Computed values

Calculations on MgLi$_{2}$SiTe$_{4}$ [I$\bar{4}$] with r2SCAN yield an average volume per atom of 30.9 Å³/atom.
With r2SCAN, we obtain for ordered YSe$_{0.2}$S$_{0.8}$ [I4/m] an enthalpy of formation of -2.21 eV/atom.